| crystal | space group | theory | net moment [μB per atom] |
|---|---|---|---|
| AgHg₆AlTe₈ | No. 111 | r2SCAN+rVV10 | 0.00 |
| BiNi₂AlO₆ | No. 129 | r2SCAN+U+rVV10 | 0.00 |